Computed values

| crystal | case | functional | remark | electric quadrupole coupling constant C_Q of the O-17 nucleus [MHz] | asymmetry parameter of the nuclear quadrupole interaction |
|---|---|---|---|---|---|
| a-InGaZnO4 (cooling rate 270 K/ps) | O atom (bonded to 3 In and 1 Ga; 3.02 Å from the defect) at an O vacancy holding two H (charge +2; as one H on metal and a hydroxyl; the missing O was bonded to 2 In and 1 Ga; nearest metals Ga at 1.8 Å, In at 2.4 Å, Zn at 2.9 Å, In at 3.0 Å and In at 3.7 Å) | r²SCAN | such values missed their lab check; a learned potential made the glass | 3.30 | 0.39 |